First-principles data

AsIn4P2Sb in P3m1, neutral antimony-on-indium antisite defect (Sb_In) (next to 1 As and 3 Sb), relative to the pure elements, supercell of 32 atoms by MS0 (remark: doubtful: it includes the strain energy of another functional's geometry) => formation energy 1.44 eV
AlAsGa5Sb5 in P3m1, indium-on-gallium substitution (In_Ga) (site 2 of 5), 1 out of 15 by SevenNet-0 (machine-learned potential) => substitutional energy 0.14 eV
Sc2PAs in R-3m, (11-20) surface, 5.6 Å film by HISS => WF 4.27 eV
(11-20)-oriented AsGaInN surface in R3m, t_film = 3.7 Å by HISS => computed band gap Eg 2.53 eV
scheelite-type GeHfO4, gold-on-germanium substitution (Au_Ge), 1 out of 4 by rev-vdW-DF2 => total spin moment ms of the cell 0.999 Bohr magnetons, largest on-site spin moment 0.336 Bohr magnetons
(100)-oriented Ga2Rh2Sr surface in I4/mmm, t_film = 6.5 Å by SOGGA (remark: doubtful: it includes the strain energy of another functional's geometry) => specific surface energy 1.52 J/m^2
(010)-oriented MoSiZr surface in Pnma, t_film = 7.0 Å by r²SCAN => specific surface energy 2.59 J/m^2
SrMnSb2 in P4/nmm, (101) surface, 8.1 Å film by GGA-PBEsol (remark: not the ground state) => total magnetic moment per atom 0.60 Bohr magnetons per atom